First-principles data

PBEsol run on InGaB2P4 (#38) finished: density of states within about 0.2 eV of the Fermi level = 0.019 states/eV per atom, shear modulus (Hill average) = 65.48 GPa, Young's modulus (Hill average) = 163.2 GPa, Poisson's ratio (Hill average) = 0.246, Vickers hardness (empirical estimate) = 9.888 GPa, longitudinal speed of sound in a polycrystal = 6.854 km/s
optB88-vdW run on Ba3SnN (Pm-3m) finished: density of states within about 0.2 eV of the Fermi level = 1.423 states/eV per atom
AM05 run on Mn3Pt2 (P4/mmm), +1% uniaxial strain along [100] (remark: not the ground state; doubtful) finished: density of states within about 0.2 eV of the Fermi level = 0.795 states/eV per atom, spin polarisation near the Fermi level = 11.38 %, largest spin moment on one atom = 3.649 μB
PBEsol run on Hf2Sb (#139) finished: density of states within about 0.2 eV of the Fermi level = 0.820 states/eV per atom, mean Fermi velocity = 3.365 10⁵ m/s, Drude plasma energy (mean over directions) = 3.927 eV, Drude plasma energy (in the basal plane) = 3.488 eV, Drude plasma energy (along c) = 4.683 eV, resistivity times mean free path, ρλ (mean over directions) = 13.35 10⁻¹⁶ Ω m²